Calculated properties

Task: estimate the r²SCAN result for MgBe3Se4 [P-43m].
Answer: r2SCAN-calculated ε_inf 5.24

Task: estimate the r²SCAN result for LiAlSi2As4 [I-4].
Answer: r2SCAN-calculated ε_inf 9.40

Q: What does r²SCAN give for Al2GeO5 [Imm2, No. 44]?
A: The r2SCAN-calculated ε_inf is 3.19.

Q: What does r²SCAN give for K4Ni3Si12P8 [Pm-3n, No. 223]?
A: The r2SCAN-calculated ε_inf is 22.52.

Q: What does r²SCAN give for ordered In0.5Al0.5N [P-4m2, No. 115]?
A: The r2SCAN-calculated ε_inf is 5.67.

Q: What does r²SCAN give for ordered In0.25Ga0.75Sb [P-43m, No. 215]?
A: The r2SCAN-calculated ε_inf is 16.41.

Task: estimate the r²SCAN result for CaBeO2 [I-42d, No. 122].
Answer: r2SCAN-calculated ε_inf 3.41

Task: estimate the r²SCAN result for Sr3PbS4 [I4/mmm, No. 139].
Answer: r2SCAN-calculated ε_inf 6.02

Task: estimate the r²SCAN result for Mg3N2 [Pbcn].
Answer: r2SCAN-calculated ε_inf 5.33

Q: What does r²SCAN give for BaLaSiN3 [Cmce, No. 64]?
A: The r2SCAN-calculated ε_inf is 6.64.

Q: What does r²SCAN give for AlSbO4 [Cmmm]?
A: The r2SCAN-calculated ε_inf is 3.68.

Task: estimate the r²SCAN result for BaZn2P2 [P-3m1, No. 164].
Answer: r2SCAN-calculated ε_inf 10.52

Task: estimate the r²SCAN result for Cs4Te3SeS2 [P1].
Answer: r2SCAN-calculated ε_inf 5.66

Q: What does r²SCAN give for Sr2ZrTi(BO3)4 [P-1, No. 2]?
A: The r2SCAN-calculated ε_inf is 3.46.

Q: What does r²SCAN give for RbNaMgCl4 [P21/c]?
A: The r2SCAN-calculated ε_inf is 2.54.

Q: What does r²SCAN give for Sr2AuScO4 [I4/mcm, No. 140]?
A: The r2SCAN-calculated ε_inf is 4.28.

Q: What does r²SCAN give for LiZnInAsP [Pmm2]?
A: The r2SCAN-calculated ε_inf is 10.63.

Q: What does r²SCAN give for ordered ZnSe0.5S0.5 [P-4m2, No. 115]?
A: The r2SCAN-calculated ε_inf is 5.91.

Q: What does r²SCAN give for CsAlSeS [P2_1/c, No. 14]?
A: The r2SCAN-calculated ε_inf is 3.43.

Task: estimate the r²SCAN result for LiCuO [I4_1/acd, No. 142].
Answer: r2SCAN-calculated ε_inf 5.27

Task: estimate the r²SCAN result for CdGa6As4Se4 [P-42m, No. 111].
Answer: r2SCAN-calculated ε_inf 8.74

Q: What does r²SCAN give for ZnGa2ON2 [P3m1]?
A: The r2SCAN-calculated ε_inf is 5.13.

Q: What does r²SCAN give for Li3TaTe4 [P-43m, No. 215]?
A: The r2SCAN-calculated ε_inf is 4.18.

Task: estimate the r²SCAN result for MgAl3SiN5 [P21].
Answer: r2SCAN-calculated ε_inf 4.15